Calculated properties

Task: estimate the BEEF-vdW result for the (11-20) surface of Sc4GaGeC2 (P-6m2) (6.5 Å film).
Answer: work function 2.93 eV

Task: estimate the N12 result for a (100) film of RuAl8 (about 13 Å thick ({110} on the underlying cubic axes), with Ga for the outermost Al).
Answer: work function 3.87 eV

Task: estimate the DFT (PBEsol) result for the (010) surface of HfMoSb4 (Cm) (7.2 Å film).
Answer: work function 4.41 eV

Task: estimate the mBEEF result for a (110) slab of Ra2SrPtO6 (Fm-3m) (12.1 Å thick layer).
Answer: work function 4.60 eV